DFT results

| crystal | space group | system | functional | result |
|---|---|---|---|---|
| Ge2MgO4Zn | Pmm2 | - | rev-vdW-DF2 | V/N 11.9 Å^3/atom |
| Ag8Cu | C2/m | +3% (100) biaxial strain | r2SCAN meta-GGA | longest Cu bond length in the first coordination shell 3.096 Å; ε_⊥ (normal to the (100) plane) -2.599 % |
| Cl4H2Sn2 | P2_1/c | at 1.5 GPa | rVV10 | conduction-band effective mass 1.12 m_e |
| Al3As7Ga3In | R3m | - | HSE06 hybrid DFT | unit cell dimension a 4.059 Å; c 69.75 Å; calculated density 4.652 g/cm3; ⟨d_NN⟩ 2.469 Å; minimum first-shell distance around In 2.563 Å; longest In bond length in the first coordination shell 2.633 Å |